DFT results

(110) ordered CoIn0.2Al0.8 surface (P4/mmm, #123), 8.0 Å slab
functional: LDA
work function Φ: 4.93 eV

(11-20) HfTi3C2As2 surface (P3m1, #156), 8.0 Å slab
functional: r2SCAN+SOC
work function Φ: 4.21 eV

Zr6C5 (C2/m, #12)
functional: r²SCAN
ΔEf: -1.03 eV per atom

Co2AgSn4 (C2/m, #12)
functional: MACE-MPA-0 (machine-learned potential)
mean atomic volume: 20.0 Å^3/atom